r2SCAN+rVV10 in VASP run on a 4-atom Ni cluster on bare Si(100), with buckled dimers (p(2×2)), lowest form found, unreacted with the surface (remark: this method missed its lab check; an atom lies within the surface; the lowest form lies wholly beneath the top layer; rests on an intact structure that is metastable against reacting with the surface; the flat form may be barely stable, or a saddle; the flat form isn't level) finished: per-atom atomization energy of the supported cluster, to free atoms and the bare surface = 4.89 eV
PBEsol run on a 6-atom Pt cluster on W(110), with half a layer of O in threefold hollows (2×1), lowest form found, unreacted with the surface (remark: the same calculation in r2SCAN+rVV10 missed its lab check; a larger cell may hold a lower, longer shape; rests on an intact structure that is metastable against reacting with the surface; the program warned about an electronic state) finished: per-atom atomization energy of the supported cluster, to free atoms and the bare surface = 5.64 eV
HSE06+D3(BJ)//r2SCAN+rVV10 run on Zn_2 on ML 1T-SnS₂, lowest form found, unreacted with the surface (remark: the same calculation in r2SCAN+rVV10 missed its lab check) finished: per-atom atomization energy of the supported cluster, to free atoms and the bare surface = 0.79 eV
r2SCAN+rVV10 run on 5-atom Co cluster on α-cristobalite SiO₂(101) at 4.9 Cl nm⁻², lowest form found, unreacted with the surface (remark: this method missed its lab check; rests on an intact structure that is metastable against reacting with the surface; the heaped form may be barely stable, or a saddle) finished: per-atom atomization energy of the supported cluster, to free atoms and the bare surface = 2.31 eV, binding energy relative to separate adsorbed clusters of 3 and 2 atoms (positive if bound) = 3.31 eV